(110)-oriented Mo2 W1 surface (space group I4/mmm), 4.4 Å thin film
functional: r²SCAN
surface energy γ: 3.03 J/m²

(010)-oriented B2 Fe1 Ni1 surface (space group Pmn21), 5.1 Å thin film
functional: MACE-MPA-0 (machine-learned potential)
surface energy γ: 2.35 J/m²